DFT results

Task: estimate the r²SCAN on HSE06 geometries result for the Si_Ga-Mn_Ga complex in GaN (gallium nitride) (charge +1, spin 2, about Cs symmetry, nucleus: Ga with 4 N at 1.94 to 1.96 Å, 3.16 Å from the atom with the most spin, mean of 2 alike).
Answer: ⁶⁹Ga quadrupole coupling constant 3.33 MHz and net spin within the atom's Voronoi cell 0.011 electrons